amorphous HfO2 surface with an OH density of 6.7 nm⁻², reaction O-[C5H10F3Si]* + Hf(NMe2)4 → O-Hf(NMe2)3* + [C5H10F3Si]NMe2 (Hf(NMe2)4 = tetrakis(dimethylamido)hafnium) at a full inhibitor layer of (dimethylamino)dimethyl(3,3,3-trifluoropropyl)silane (bound by SiMe2(C2H4CF3)(NMe2) + H* → SiC5H10F3* + C2H7N; 1.7 per nm²), less one molecule per cell,, lateral cell area 1.19 nm², under 10 Pa of gas / transition-state theory on ωB97M-V//r2SCAN+rVV10 (remark: not checked against measurements; an unconfirmed saddle; one patch of a glass that a learned potential made; the separated products may be too high; with estimated vibrations) / log₁₀ of the net reaction rate per surface site (s⁻¹) at 150 °C, side reactions ignored: -10.0 / log₁₀ of the net reaction rate per surface site (s⁻¹) at 250 °C, side reactions ignored: -9.1 / log₁₀ of the net reaction rate per surface site (s⁻¹) at 350 °C, side reactions ignored: -8.8